Computed values

At the DFT (r2SCAN) level, Ru2 Si2 Y1 (space group No. 139) shows a spin polarization of the current (negative for minority spin) of 0.00 %, a smallest principal plasma frequency of 4.25 eV, a free-carrier plasma frequency along the direction where it is highest of 5.55 eV, a resistivity scaling figure of merit ρ0 × λ of 13.4 10⁻¹⁶ Ω m², a resistivity times electron mean free path along the axis where the product is smallest of 9.9 10⁻¹⁶ Ω m² and a ρ × λ (worst-case axis) of 16.2 10⁻¹⁶ Ω m².

According to DFT (r2SCAN), Al2 Co1 Re1 Ta2 (space group No. 12) has a spin polarization of the current (negative for minority spin) of 1 %, a smallest principal plasma frequency of 3.60 eV, a free-carrier plasma frequency along the direction where it is highest of 3.82 eV, a resistivity scaling figure of merit ρ0 × λ of 13.4 10⁻¹⁶ Ω m², a resistivity times electron mean free path along the axis where the product is smallest of 12.8 10⁻¹⁶ Ω m² and a ρ × λ (worst-case axis) of 14.0 10⁻¹⁶ Ω m².

At the DFT (r2SCAN) level, Re1 Rh3 W2 (space group No. 13) shows a spin polarization of the current (negative for minority spin) of 0.00 %, a smallest principal plasma frequency of 4.88 eV, a free-carrier plasma frequency along the direction where it is highest of 5.97 eV, a resistivity scaling figure of merit ρ0 × λ of 10.1 10⁻¹⁶ Ω m², a resistivity times electron mean free path along the axis where the product is smallest of 8.1 10⁻¹⁶ Ω m² and a ρ × λ (worst-case axis) of 12.0 10⁻¹⁶ Ω m².

According to DFT (r2SCAN), Al1 Ni1 Ti1 (space group No. 74) has a spin polarization of the current (negative for minority spin) of -23 %, a smallest principal plasma frequency of 3.30 eV, a free-carrier plasma frequency along the direction where it is highest of 4.03 eV, a resistivity scaling figure of merit ρ0 × λ of 12.5 10⁻¹⁶ Ω m², a resistivity times electron mean free path along the axis where the product is smallest of 10.9 10⁻¹⁶ Ω m² and a ρ × λ (worst-case axis) of 14.3 10⁻¹⁶ Ω m².

At the DFT (r2SCAN) level, Fe3 Ir5 (space group No. 65) shows a spin polarization of the current (negative for minority spin) of 0.00 %, a smallest principal plasma frequency of 3.08 eV, a free-carrier plasma frequency along the direction where it is highest of 3.35 eV, a resistivity scaling figure of merit ρ0 × λ of 13.9 10⁻¹⁶ Ω m², a resistivity times electron mean free path along the axis where the product is smallest of 13.3 10⁻¹⁶ Ω m² and a ρ × λ (worst-case axis) of 14.9 10⁻¹⁶ Ω m².

According to DFT (r2SCAN), Ir4 Mn1 Os1 Re2 (space group No. 51) has a spin polarization of the current (negative for minority spin) of 0.00 %, a smallest principal plasma frequency of 1.94 eV, a free-carrier plasma frequency along the direction where it is highest of 4.67 eV, a resistivity scaling figure of merit ρ0 × λ of 12.7 10⁻¹⁶ Ω m², a resistivity times electron mean free path along the axis where the product is smallest of 9.4 10⁻¹⁶ Ω m² and a ρ × λ (worst-case axis) of 36.8 10⁻¹⁶ Ω m².

According to DFT (r2SCAN), Ca1 Co2 Si2 (space group No. 129) has a spin polarization of the current (negative for minority spin) of 0.00 %, a smallest principal plasma frequency of 2.33 eV, a free-carrier plasma frequency along the direction where it is highest of 4.33 eV, a resistivity scaling figure of merit ρ0 × λ of 14.0 10⁻¹⁶ Ω m², a resistivity times electron mean free path along the axis where the product is smallest of 10.8 10⁻¹⁶ Ω m² and a ρ × λ (worst-case axis) of 35.5 10⁻¹⁶ Ω m².

According to DFT (r2SCAN), AcAl2 (space group Imma) has a spin polarization of the current (negative for minority spin) of 0.00 %, a smallest principal plasma frequency of 2.71 eV, a free-carrier plasma frequency along the direction where it is highest of 3.08 eV, a resistivity scaling figure of merit ρ0 × λ of 26.5 10⁻¹⁶ Ω m², a resistivity times electron mean free path along the axis where the product is smallest of 25.1 10⁻¹⁶ Ω m² and a ρ × λ (worst-case axis) of 27.9 10⁻¹⁶ Ω m².

According to DFT (r2SCAN), LaNi2Ir3 (space group Cm) has a spin polarization of the current (negative for minority spin) of 1 %, a smallest principal plasma frequency of 2.68 eV, a free-carrier plasma frequency along the direction where it is highest of 3.47 eV, a resistivity scaling figure of merit ρ0 × λ of 14.4 10⁻¹⁶ Ω m², a resistivity times electron mean free path along the axis where the product is smallest of 11.0 10⁻¹⁶ Ω m² and a ρ × λ (worst-case axis) of 18.7 10⁻¹⁶ Ω m².

At the DFT (r2SCAN) level, Ru3 Si4 (space group No. 98) shows a spin polarization of the current (negative for minority spin) of 0.00 %, a smallest principal plasma frequency of 2.03 eV, a free-carrier plasma frequency along the direction where it is highest of 2.25 eV, a resistivity scaling figure of merit ρ0 × λ of 25.2 10⁻¹⁶ Ω m², a resistivity times electron mean free path along the axis where the product is smallest of 24.6 10⁻¹⁶ Ω m² and a ρ × λ (worst-case axis) of 25.5 10⁻¹⁶ Ω m².

According to DFT (r2SCAN), B2 TmIr has a spin polarization of the current (negative for minority spin) of 0.00 %, a smallest principal plasma frequency of 3.98 eV, a free-carrier plasma frequency along the direction where it is highest of 3.98 eV, a resistivity scaling figure of merit ρ0 × λ of 25.0 10⁻¹⁶ Ω m², a resistivity times electron mean free path along the axis where the product is smallest of 25.0 10⁻¹⁶ Ω m² and a ρ × λ (worst-case axis) of 25.0 10⁻¹⁶ Ω m².

According to DFT (r2SCAN), ordered Hf0.5Ti0.5Al (space group No. 139) has a spin polarization of the current (negative for minority spin) of 0.00 %, a smallest principal plasma frequency of 4.10 eV, a free-carrier plasma frequency along the direction where it is highest of 4.19 eV, a resistivity scaling figure of merit ρ0 × λ of 12.8 10⁻¹⁶ Ω m², a resistivity times electron mean free path along the axis where the product is smallest of 12.7 10⁻¹⁶ Ω m² and a ρ × λ (worst-case axis) of 12.9 10⁻¹⁶ Ω m².

According to DFT (r2SCAN), B33 ZrNi has a spin polarization of the current (negative for minority spin) of 0.00 %, a smallest principal plasma frequency of 3.30 eV, a free-carrier plasma frequency along the direction where it is highest of 4.18 eV, a resistivity scaling figure of merit ρ0 × λ of 16.0 10⁻¹⁶ Ω m², a resistivity times electron mean free path along the axis where the product is smallest of 12.5 10⁻¹⁶ Ω m² and a ρ × λ (worst-case axis) of 20.0 10⁻¹⁶ Ω m².

At the DFT (r2SCAN) level, Al4 Ni1 Ru3 (space group No. 123) shows a spin polarization of the current (negative for minority spin) of 0.00 %, a smallest principal plasma frequency of 4.97 eV, a free-carrier plasma frequency along the direction where it is highest of 4.99 eV, a resistivity scaling figure of merit ρ0 × λ of 11.6 10⁻¹⁶ Ω m², a resistivity times electron mean free path along the axis where the product is smallest of 11.6 10⁻¹⁶ Ω m² and a ρ × λ (worst-case axis) of 11.6 10⁻¹⁶ Ω m².

According to DFT (r2SCAN), Ni4 Th3 Zr1 (space group No. 25) has a spin polarization of the current (negative for minority spin) of 0.00 %, a smallest principal plasma frequency of 2.61 eV, a free-carrier plasma frequency along the direction where it is highest of 3.87 eV, a resistivity scaling figure of merit ρ0 × λ of 17.3 10⁻¹⁶ Ω m², a resistivity times electron mean free path along the axis where the product is smallest of 12.4 10⁻¹⁶ Ω m² and a ρ × λ (worst-case axis) of 25.1 10⁻¹⁶ Ω m².

At the DFT (r2SCAN) level, Nb2FeAl3 (space group P4332) shows a spin polarization of the current (negative for minority spin) of 0.00 %, a smallest principal plasma frequency of 1.02 eV, a free-carrier plasma frequency along the direction where it is highest of 1.02 eV, a resistivity scaling figure of merit ρ0 × λ of 55.1 10⁻¹⁶ Ω m², a resistivity times electron mean free path along the axis where the product is smallest of 55.1 10⁻¹⁶ Ω m² and a ρ × λ (worst-case axis) of 55.1 10⁻¹⁶ Ω m².